Compound & Space group & System & Method & Remark & Result \\
\hline
Ag$_{2}$Al$_{2}$S$_{3}$Te & C2 & - & r²SCAN & - & a-axis length 12.03 Å; lattice parameter b 5.794 Å; c 6.031 Å \\
TiSi$_{3}$O$_{8}$ & P3 & neutral O vacancy defect (site 4 of 4), vs. pure elements, 36 atoms/cell & SOGGA & doubtful: it includes the strain energy of another functional's geometry & defect formation enthalpy ΔH$_{f}$ 5.26 eV \\
(110) SrAg$_{3}$Ga$_{2}$ surface & C2/m & film 4.1 angstroms in thickness & PBEsol & - & surface energy per unit area 0.93 J/m^2 \\
Ti$_{2}$ZnGe$_{3}$ & - & (110)-cut slab, thickness ≈ 8 Å, indices referred to the ordered cell, Hf substituted for the outermost Ti & r²SCAN & - & vacuum work function 4.11 eV \\
Mg$_{6}$TiO$_{8}$ & Fm$\bar{3}$m & - & HSE06 & - & theoretical widest band gap in the vicinity of the Fermi level 5.543 eV; theoretical energy gap between occupied and unoccupied states 5.543 eV \\
(100) ScRhSi$_{3}$ surface & Cmmm & film 3.9 angstroms in thickness & HSE12s & - & vacuum work function 4.62 eV \\
ZrRhCuSi$_{2}$ & I$\bar{4}$m2 & neutral Zr-on-Rh antisite defect, simulation box of 25 atoms & HISS & - & near-Fermi-level density of states (DOS, window half-width ≈ 0.4 eV) 0.328 states/eV per atom \\
Heusler NbCo$_{2}$Al & - & Ag-on-Nb substitution, 1 out of 8 & PBEsol & - & substitution energy 1.49 eV \\
InAl$_{5}$P$_{4}$Sb$_{2}$ & P3m1 & Ge-on-Sb substitution (next to 1 Al and 3 In), 1 out of 6 & r²SCAN & - & a-axis length 4.029 Å; c 20.20 Å; average distance from the dopant site to its 4 nearest neighbors 2.530 Å; relative change in volume per atom -1.470 % \\
(010) MgCdS$_{2}$ surface & Cm & film 4.1 angstroms in thickness & HSE06 & - & ionization energy 7.05 eV \\
ZrTi$_{4}$N$_{2}$ & R$\bar{3}$m & - & MS-B86bl & - & near-Fermi-level density of states (DOS, window half-width ≈ 0.4 eV) 0.886 states/eV per atom \\
BeCN$_{2}$ & I$\bar{4}$2d & - & M11 & - & theoretical widest band gap in the vicinity of the Fermi level 10.86 eV; theoretical energy gap between occupied and unoccupied states 10.86 eV \\
ZrSe$_{5}$ & Cmcm & - & rVV10 & - & theoretical band gap 0.00 eV \\
IrPd$_{3}$Ge$_{2}$Si$_{2}$ & Pm & As-on-Ge substitution (site 2 of 2), As doping level: 25% & optB88-vdW & - & near-Fermi-level density of states (DOS, window half-width ≈ 0.4 eV) 0.291 states/eV per atom \\
MgFePd$_{6}$ & P4/mmm & Ag-on-Mg substitution, 1 out of 4 & PBEsol & doubtful & net spin magnetic moment per cell 16.43 μ_B \\
InGa$_{2}$Te$_{3}$ & Cm & free-standing 2D crystal, 2-layer & rVV10 & - & energy of cleavage 0.36 J/m^2 \\
Ti$_{3}$CuZn$_{2}$ & P4/mmm & - & N12 & doubtful: it includes the strain energy of another functional's geometry & formation energy from the elements -0.11 eV/atom \\
Na$_{2}$SnF$_{6}$ & P$\bar{3}$1m & Hg-on-Na substitution, 1 out of 6 & HSE06 & doubtful: it includes the strain energy of another functional's geometry & substitution energy 5.04 eV \\
ZrTa$_{2}$Si$_{2}$ & P4/mbm & Ti-on-Zr substitution, 1 out of 6 & r²SCAN+SOC & - & near-Fermi-level density of states (DOS, window half-width ≈ 0.4 eV) 0.292 states/eV per atom \\
(110) VSnS$_{4}$ surface & Imma & film 4.9 angstroms in thickness & r²SCAN+rVV10 & - & magnetization M 0.08 μB per atom \\
MgZn$_{2}$HgTe$_{4}$ & I$\bar{4}$ & - & MACE-MPA-0+D3(BJ) (machine-learned potential) & - & second-order elastic constant C$_{44}$ 23.50 GPa; frequency of the highest optical mode at Γ in the computed cell 244.8 1/cm; Poisson's ratio (Voigt–Reuss–Hill average) 0.348; aggregate compressional wave velocity V$_{P}$ 3.401 km/s; speed of sound (shear waves, polycrystal) 1.643 km/s; Debye temperature Θ$_{D}$ from the average sound velocity 174.4 K \\
cubic CaSiO$_{3}$ perovskite & Pm$\bar{3}$m & vanadium-on-Si substitution, 1 out of 8 & r²SCAN & - & substitution energy 0.89 eV \\
Ni3Si & Pm-3m & Pt substituting for Si, 1 in 8 & AM05 & - & near-Fermi-level density of states (DOS, window half-width ≈ 0.4 eV) 0.939 states/eV per atom \\
V$_{5}$Mo & P$\bar{3}$m1 & Hf-on-vanadium substitution (site 1 of 3), 1 out of 30 & PBEsol & - & substitution energy 0.95 eV \\